According to DFT (PBEsol), Al5CuNi2Ru2 (space group P2/m) (uniaxial [001] strain of +1.2%) has an average DOS within approximately ±0.2 eV of the Fermi level of 0.347 states/eV per atom and an elastic strain energy of 1.063 meV per atom.
According to LAK, Sr2NbZrO6 (space group P4/mmm) (at 15 GPa) has an average DOS within approximately ±0.2 eV of the Fermi level of 0.202 states/eV per atom.
According to DFT (PBE), Pt2Ni2GeSi3 (space group Pm) (+0.75% uniaxial strain along [100]) has an average DOS within approximately ±0.2 eV of the Fermi level of 0.261 states/eV per atom, an elastic strain energy of 0.399 meV per atom and a σ (uniaxial, tension positive) of 1.384 GPa.
At the DFT (PBEsol) level, Sn5C3 (space group R3m) (at 2 GPa) shows an average DOS within approximately ±0.2 eV of the Fermi level of 0.342 states/eV per atom.
At the DFT (PBEsol) level, CaF2-type NiSi2 (uniaxial [001] strain of -2.4%) shows an average DOS within approximately ±0.2 eV of the Fermi level of 0.295 states/eV per atom, an average v_F of 6.547 10⁵ m/s, an elastic strain energy of 2.003 meV per atom and a σ (uniaxial, tension positive) of -2.037 GPa.
According to LAK, Cu4Hf3Ge2 (space group P-62m) has an average DOS within approximately ±0.2 eV of the Fermi level of 0.296 states/eV per atom.
At the WC level, BiAuLi2 (space group F-43m) shows an average DOS within approximately ±0.2 eV of the Fermi level of 0.132 states/eV per atom.
According to DFT (PBE), GeZrS3O (space group Amm2) has an average DOS within approximately ±0.2 eV of the Fermi level of 0.237 states/eV per atom.